Simulation summary

Calculations on HfZr2Ga3Al6 (#69) with MS2 (remark: doubtful: it includes the strain energy of another functional's geometry) yield an energy of mixing from HfGaAl2 and ZrGaAl2 in the I4/mmm structure of 1.495 meV/atom.